formula & space group & theory & crystallographic density D$_{x}$ [g/cm³] & ΔE vs. competing phases [meV atom⁻¹] & atomization energy per atom [eV/atom] & DOS at E$_{F}$ [per eV per atom] \\
\hline
Ga$_{2}$IrLa & Cmcm & r²SCAN & 9.58 & 45 & 4.97 & 0.69 \\